DFT results

r2SCAN predicts that the S_Cu substitutional defect at the (112) symmetric [1-10]-tilt grain boundary in θ-CuAl<sub>2</sub> (solute swapped for a Cu atom 0.3 Å from the plane of the boundary, one per 0.83 nm² of boundary area) (remark: not checked against measurements; the solute relaxes over 1 Å off that site) has a segregation energy from its most stable form, off the lattice sites beside an empty Cu site, in bulk CuAl2 (negative if bound) of -0.99 eV. r2SCAN gives substitutional Cl on the Cu site at the coincidence-site interface of Al-terminated θ-CuAl<sub>2</sub>(001) and N-terminated WC-structured TaN(0001) (solute occupying the most compressed Cu site, one per 1.08 nm², surface cells matched 3:15, rotated by 15°, TaN strained 0.1% and -3.7%) (remark: not checked against measurements; an idealized interface, with no sites tried inside the TaN; the solute relaxes over 1 Å off that site) a segregation energy from its most stable form, off the lattice sites beside an empty Cu site, in bulk CuAl2 (negative if bound) of -0.87 eV.